At the PBE level, HfZrO4 (space group P4/mmm) shows a volume per atom of 11.0 Å^3/atom.
According to vdW-DF-cx, a 2D sheet of titanium(IV) selenide (TiSe2) has a wavenumber of the lowest-lying optical phonon at the Brillouin zone centre (negative if imaginary) of 105.0 1/cm.
According to PBE+D3(BJ), Nb1 Re3 S6 Se2 (space group P3m1, trigonal) has a volume per atom of 17.8 Å^3/atom.
When unstrained InSb (F-43m) is measured, the density is 5.8 g/cm³. At the PBE level, InSb (space group Pmmn) (-1% uniaxial strain along [010]) shows a length of lattice vector a of 5.602 angstrom, a b-axis length of 6.085 angstrom, a unit cell dimension c of 3.299 angstrom, a crystallographic density D_x of 6.987 g/cm3, a mean distance to the closest neighbouring atom of 3.043 angstrom and a minimum first-shell distance around Sb of 3.043 angstrom.
At the PET-OMat-S (machine-learned potential) level, FeCo3B4 (space group Pm) shows a volume per atom of 7.8 Å^3/atom.
At the PET-OMat-S (machine-learned potential) level, Ge3 Sb4 (space group P63/m, hexagonal) shows a volume per atom of 34.1 Å^3/atom.
According to PBE, Mo1 O9 W2 (space group Cmmm, orthorhombic) (-2% uniaxial strain along [100]) (remark: doubtful: the gap is so narrow that the bands may be inverted) has an electron effective mass of 0.23 m_0.
According to MACE-MPA-0 (machine-learned potential), Al1 Ga1 N1 P1 (space group Pmm2, orthorhombic) (+0.5% uniaxial strain along [100]) has a volume per atom of 15.4 Å^3/atom.